Q: What does rVV10 give for Ga4Se3S (Cm)?
A: The me* is 0.10 m₀.